PET-OMat-S+D3(BJ) (machine-learned potential) gives BiTaC$_2$ (#160) a formation energy per atom of 0.75 eV per atom.